Simulation summary

Calculations on BaSr2Y2Cu2PtO10 (Cm) with r2SCAN+U yield a formation energy of -2.50 eV/atom.
Calculations on KIn5Se8 (C2/m, #12) with r2SCAN+rVV10 yield a formation energy of -0.81 eV/atom.
With r2SCAN+rVV10, we obtain for C7H5Br2NO (P2_12_12_1, #19) a formation energy of -0.11 eV/atom.
Calculations on W2NiIr (Pmm2, #25) with r²SCAN yield a formation energy of -0.10 eV/atom.
Calculations on ZrRhAu (P6_3/mmc, #194) with r²SCAN yield a formation energy of -0.67 eV/atom.
With r2SCAN+rVV10, we obtain for RbTl2SmBr6 (R3, #146) a formation energy of -1.61 eV/atom.
With r2SCAN+rVV10, we obtain for CsLaMgTe3 (Cmcm, #63) a formation energy of -1.52 eV/atom.
Calculations on Cs2LiNiBr6 (P-3m1, #164) with r2SCAN+U+rVV10 yield a formation energy of -1.36 eV/atom.